DFT results

Ga5P2Sb3(11-20) slab (R3m), 6.2 Å thick by r2SCAN → E_surf 0.59 J/m^2